Calculated properties

With DFT-PBEsol, we obtain for Na3PS4 (I-43m) (+4.5% uniaxial strain along [111], other dimensions held) a softest optical mode frequency at q = 0 (negative if unstable) of 55.65 1/cm, an orientationally averaged electronic relative permittivity ε_r,∞ of 4.240, a directionally averaged long-wavelength refractive index of 2.059 and a Δn (n_e − n_o) of -0.012.
Calculations on orthorhombic silicon(IV) selenide (SiSe₂) (Ibam, No. 72) with PBE+D3(BJ) yield a softest optical mode frequency at q = 0 (negative if unstable) of 56.38 1/cm, an orientationally averaged electronic relative permittivity ε_r,∞ of 5.617 and a directionally averaged long-wavelength refractive index of 2.370.
Calculations on tetragonal NiAg₃ (P4/mmm, No. 123) with DFT (LDA) yield a softest optical mode frequency at q = 0 (negative if unstable) of 101.1 1/cm.
Calculations on cubic YNiBi (F4̄3m, No. 216) (at the lattice parameters of YPdBi) with DFT-PBE yield a softest optical mode frequency at q = 0 (negative if unstable) of 113.6 1/cm.
With DFT-r2SCAN, we obtain for hcp Ru (P63/mmc) (-1.2% biaxial strain in the (11-20) plane) a softest optical mode frequency at q = 0 (negative if unstable) of 208.4 1/cm.
With PET-MAD-S 1.6+D3(BJ) (machine-learned potential), we obtain for a free-standing 2D crystal of InSbSeTe₂ (in-plane ε_xx = ε_yy = +6%) a softest optical mode frequency at q = 0 (negative if unstable) of -45.65 1/cm.
With DFT-r2SCAN, we obtain for orthorhombic CsAuSe (Cmcm, No. 63) ((001) biaxial strain, ε = +2.25%) a softest optical mode frequency at q = 0 (negative if unstable) of 10.88 1/cm.
Calculations on trigonal MoSiC₂ (P3m1, No. 156) ((0001) biaxial strain, ε = +1.6%) with DFT-PBE yield a softest optical mode frequency at q = 0 (negative if unstable) of 161.6 1/cm.
With DFT-r2SCAN, we obtain for monoclinic Co₂GeSi (P2₁, No. 4) (uniaxial [001] strain of +1.2%) a softest optical mode frequency at q = 0 (negative if unstable) of 118.6 1/cm.
Calculations on a free-standing 2D crystal of Sb₂SeTe₂ (in-plane ε_xx = ε_yy = +3%) with DFT-PBEsol yield a softest optical mode frequency at q = 0 (negative if unstable) of 48.11 1/cm.
Calculations on cubic Mg₃P (Pm3̄m, No. 221) with DFT-PBEsol yield a softest optical mode frequency at q = 0 (negative if unstable) of 91.45 1/cm.
Calculations on monoclinic AsB₃O₆ (C2, No. 5) with DFT-PBEsol yield a softest optical mode frequency at q = 0 (negative if unstable) of 126.3 1/cm, an orientationally averaged electronic relative permittivity ε_r,∞ of 3.224 and a directionally averaged long-wavelength refractive index of 1.796.
With PET-OMat-S (machine-learned potential), we obtain for monoclinic NiAgSe₂S₂ (P2/m, No. 10) a softest optical mode frequency at q = 0 (negative if unstable) of 42.36 1/cm.
With GFN1-xTB (tight binding), we obtain for trigonal W₂Zr₂S₃Se₅ (P3m1, No. 156) (remark: doubtful: it relaxed to a cell whose proportions differ from the given one's by over 8%) a softest optical mode frequency at q = 0 (negative if unstable) of 13.99 1/cm.
With MACE-MPA-0 (machine-learned potential), we obtain for trigonal Mn₂OTe (P3m1, No. 156) (remark: doubtful: it relaxed to a cell whose proportions differ from the given one's by over 8%) a softest optical mode frequency at q = 0 (negative if unstable) of 54.59 1/cm.
Calculations on rhombohedral GeSiC₂ (R3m, No. 160) with DFT-PBE yield a softest optical mode frequency at q = 0 (negative if unstable) of 168.8 1/cm.